First-principles data

PBEsol (partly with r2SCAN force constants) + T-matrix and Boltzmann transport run on zinc-blende ZnSe, point defect H_{Se}, 1E20 defects/cm3 of charge +1, H relaxes away from the ideal site, phonon scattering by carriers not included (remark: the same calculation in r2SCAN missed its lab check on dopants that give free carriers) finished: mean phonon-defect scattering rate from the mass change alone (0.5 THz) = 0.026 ns⁻¹, mean phonon-defect scattering rate from the mass change alone (1 THz) = 0.45 ns⁻¹, mean phonon-defect scattering rate from the mass change alone (1.5 THz) = 2.8 ns⁻¹, mean phonon-defect scattering rate from the mass change alone (2 THz) = 13 ns⁻¹, mean phonon-defect scattering rate from the mass change alone (3 THz) = 36 ns⁻¹
r2SCAN + T-matrix and Boltzmann transport run on wurtzite ZnO [P63mc, no. 186], point defect Au_{Zn}, 1E20 defects/cm3 of charge +1, Au relaxes away from the ideal site, phonon scattering by carriers not included (remark: this method missed its lab check on dopants that give free carriers; the longest shear waves are probably too slow; sensitive to a small gap between the defect's levels) finished: mean phonon-defect scattering rate from the mass change alone (0.5 THz) = 0.054 ns⁻¹, mean phonon-defect scattering rate from the mass change alone (1 THz) = 1.1 ns⁻¹
HSE06 (partly with r2SCAN force constants) + T-matrix and Boltzmann transport run on rhombohedral ZnInGaO4 [R3m, no. 160], point defect Y_{Zn}, ordered model, q = +1, n_def = 1×10²⁰ cm⁻³, without phonon-carrier scattering (remark: the same calculation in r2SCAN missed its lab check on dopants that give free carriers; the real, disordered material conducts heat much less well) finished: mean phonon-defect scattering rate from the mass change alone (1.5 THz) = 0.076 ns⁻¹
HSE06 (partly with r2SCAN force constants) + T-matrix and Boltzmann transport run on 4H-SiC [P63mc], Cr on C's site, 4H polytype, quasi-cubic (k) C site, neutral, 2 unpaired electrons, Cr relaxed off the site, like an interstitial beside a vacancy, 1e20 defects/cm³ (remark: the same calculation in r2SCAN missed its lab check; leaves out scattering by the defect's spin or reorientation; from a small supercell, whose images affect the defect strongly) finished: mean phonon-defect scattering rate from the mass change alone (2 THz) = 0.16 ns⁻¹, mean phonon-defect scattering rate from the mass change alone (3 THz) = 0.93 ns⁻¹, mean phonon-defect scattering rate from the mass change alone (4 THz) = 3.7 ns⁻¹, mean phonon-defect scattering rate from the mass change alone (6 THz) = 44 ns⁻¹, mean phonon-defect scattering rate from the mass change alone (8 THz) = 110 ns⁻¹, mean phonon-defect scattering rate from the mass change alone (12 THz) = 45 ns⁻¹